Computed values

LAK predicts that Ba [Cmcm, No. 63] (structure optimized with r2SCAN, axes chosen so that b > c > a) (remark: the structure isn't fully relaxed; the lattice has imaginary phonons at 295 K in one or more functionals) has a ρ₀λ product along a (constant mean free path approximation) of 35.6 ×10⁻¹⁶ Ω m², a ρ₀λ product along b (constant mean free path approximation) of 35.5 ×10⁻¹⁶ Ω m², a ρ₀λ product along c (constant mean free path approximation) of 29.7 ×10⁻¹⁶ Ω m² and a ρλ (constant λ, from direction-averaged σ) of 33.4 ×10⁻¹⁶ Ω m².
r2SCAN meta-GGA predicts that CaNi2Ge2 [I4/mmm, No. 139] (remark: not checked against measurements) has a ρ₀λ product along a (constant mean free path approximation) of 9.04 ×10⁻¹⁶ Ω m², a ρ₀λ product along c (constant mean free path approximation) of 11.8 ×10⁻¹⁶ Ω m² and a product of bulk resistivity and electron mean free path, averaged over current directions, with constant mean free path of 9.80 ×10⁻¹⁶ Ω m².
DFT (PBEsol) predicts that SrPd2P2 [I4/mmm, No. 139] (geometry optimized at the r²SCAN level) has a ρ₀λ product along a (constant mean free path approximation) of 16.7 ×10⁻¹⁶ Ω m², a ρ₀λ product along c (constant mean free path approximation) of 10.0 ×10⁻¹⁶ Ω m² and a ρλ (constant λ, from direction-averaged σ) of 13.7 ×10⁻¹⁶ Ω m².
r2SCAN meta-GGA predicts that MgIr3Si7 [R-3c, No. 167] (geometry optimized at the r²SCAN level) has a ρ₀λ product along a (constant mean free path approximation) of 26.5 ×10⁻¹⁶ Ω m², a ρ₀λ product along c (constant mean free path approximation) of 28.0 ×10⁻¹⁶ Ω m² and a ρλ (constant λ, from direction-averaged σ) of 27.0 ×10⁻¹⁶ Ω m².
LAK gives cubic Laves phase LaPt2 (geometry optimized at the r²SCAN level) a ρλ at constant λ of 25.3 ×10⁻¹⁶ Ω m².
r2SCAN + SOC predicts that ZrNi2Al5 [I4/mmm] (r2SCAN structure) has a ρ₀λ product along a (constant mean free path approximation) of 13.4 ×10⁻¹⁶ Ω m², a ρ₀λ product along c (constant mean free path approximation) of 34.2 ×10⁻¹⁶ Ω m² and a ρλ (constant λ, from direction-averaged σ) of 16.8 ×10⁻¹⁶ Ω m².
r2SCAN meta-GGA gives LuCu2 [Imma, No. 74] (structure optimized with r2SCAN, axes chosen so that c > b > a) a ρ₀λ product along a (constant mean free path approximation) of 8.17 ×10⁻¹⁶ Ω m², a ρ₀λ product along b (constant mean free path approximation) of 14.5 ×10⁻¹⁶ Ω m², a ρ₀λ product along c (constant mean free path approximation) of 15.1 ×10⁻¹⁶ Ω m² and a ρλ (constant λ, from direction-averaged σ) of 11.7 ×10⁻¹⁶ Ω m².
LAK gives Re3B [Cmcm, No. 63] (remark: not checked against measurements; the lattice has imaginary phonons at 295 K in one or more functionals) a ρ₀λ product along a (constant mean free path approximation) of 7.34 ×10⁻¹⁶ Ω m², a ρ₀λ product along b (constant mean free path approximation) of 16.8 ×10⁻¹⁶ Ω m², a ρ₀λ product along c (constant mean free path approximation) of 8.13 ×10⁻¹⁶ Ω m² and a product of bulk resistivity and electron mean free path, averaged over current directions, with constant mean free path of 9.41 ×10⁻¹⁶ Ω m².